Calculated properties

* Ti8ON3 (C2/m): r2SCAN meta-GGA bulk modulus B_0 191 GPa
* C49 HfSi2 (Cmcm), P_i: r2SCAN meta-GGA (remark: with one Si atom pushed out of its site, with the framework broken) binding energy of a single interstitial P atom -3.47 eV
* Dy4Se3(01-18) surface (R-3m): r2SCAN meta-GGA (remark: on (01−18), with the saddle 0.13 eV below the gas) activation barrier E_a for dissociative adsorption of H2(g) calculated with the r2SCAN functional 0 eV
* Pb4SeS3 (R-3m): r2SCAN meta-GGA bulk modulus B_0 56 GPa